Formula, System, Method, Remark, "log₁₀ of the net reaction rate per surface site (s⁻¹) at 150 °C, side reactions ignored", "log₁₀ of the net reaction rate per surface site (s⁻¹) at 250 °C, side reactions ignored", "log₁₀ of the net reaction rate per surface site (s⁻¹) at 350 °C, side reactions ignored"
amorphous SiO2 with 4.1 OH per nm², "reaction Ru(tmm)(CO)3 → Ru(tmm)(CO)2* + CO (Ru(tmm)(CO)3 = tricarbonyl(trimethylenemethane)ruthenium) at a full inhibitor layer of acetic acid (bound by AcOH + OH* → C2H3O2* + H2O; 3.4 per nm²), less one molecule per cell,, 1.45 nm² cell, gas at 10 Pa", transition-state theory on optB88-vdW//r2SCAN+rVV10, not checked against measurements; one patch of a glass that a learned potential made; the slab has a lower form; with estimated vibrations, -13.0, -10.8, -9.3
"amorphous Si₃N₄ film surface with NH₂ and NH site densities of 4.3 and 4.3 nm⁻², respectively", "reaction N-[C4H8O]* + Hf(OtBu)4 → N-Hf(OtBu)3* + [C4H8O]OtBu* (Hf(OtBu)4 = tetrakis(tert-butoxo)hafnium) at a full inhibitor layer of butanal (bound by butanal → C4H8O*; 0.9 per nm²), in-plane cell area 1.16 nm², pressure of the gas 10 Pa", transition-state theory on HSE06-D3(BJ)//r2SCAN+rVV10, "not checked against measurements; a higher saddle may lie on the way; an unconfirmed saddle; crowded by its periodic images; its edge-sharing tetrahedra may be unusually reactive; one patch of a glass that a learned potential made; the product can fall back, so it assumes a further step that takes 1 s; the slab has a lower form; with estimated vibrations", -25.0, -22.1, -21.7